Calculated properties

According to PBEsol+D3(BJ), C-site Cl (ClC) (site 2 of 5) in trigonal CSi (P3m1) (1 in 20) (remark: doubtful) has a net μ_spin per cell of 0.104 μB and a maximum site-projected spin moment of 0.006 μB.
According to HSE06, Au-site Pb (PbAu) in L12 AuCu3 (Pm-3m) (1 in 8) (remark: doubtful: it includes the strain energy of another functional's geometry) has an energy of substitution of 0.92 eV.
At the r2SCAN+rVV10 level, the (11-20) surface of trigonal F6InMnV (P312) (8.2 Å film) shows an EA of 4.21 eV.
According to r2SCAN+rVV10, Mg-site Ir (IrMg) in wurtzite-derived Mg2N3P (1 in 12) has an energy of substitution of 5.75 eV.
According to DD-r2SCANH, cubic Cl6LiLuRb2 (Fm-3m) has a computed maximum gap around the Fermi energy of 8.674 eV and a computed HOMO-LUMO energy gap ΔE_HL of 8.674 eV.
According to SCAN, neutral interstitial Mg (Mg_i) in cubic AuMg3N (Pm-3m) (40-atom cell) (remark: doubtful) has a N(E) within ~0.4 eV of E_F of 0.291 states/eV per atom.
At the HSE06+D3(BJ) level, Zn-site Al (AlZn) in orthorhombic Mg2O4SnZn (Pmm2) (1 in 4) (remark: doubtful: it includes the strain energy of another functional's geometry) shows an energy of substitution of -1.84 eV.
According to LDA, a neutral Se-site vacancy (VSe) (site 3 of 3) in rhombohedral Ge3La8Se5 (R-3m) (32-atom cell, from the pure elements) (remark: doubtful: it includes the strain energy of another functional's geometry) has an E_f of 4.73 eV.